Calculated properties

An O atom (bonded to 1 In, 1 Ga and 1 Zn; 3.96 Å from the defect) at an O vacancy holding one H (charge +1; as H on metal; the missing O was bonded to 1 In, 1 Ga and 1 Zn; nearest metals Zn at 1.8 Å, In at 2.0 Å, Ga at 2.8 Å, Zn at 3.0 Å and Zn at 3.3 Å) in amorphous InGaZnO4 of low density (5.24 g/cm³) was studied in HSE06 on r²SCAN geometries (remark: such values missed their lab check; a learned potential made the glass; the structure isn't a minimum in HSE06), where its ¹⁷O C_Q equals 4.01 MHz.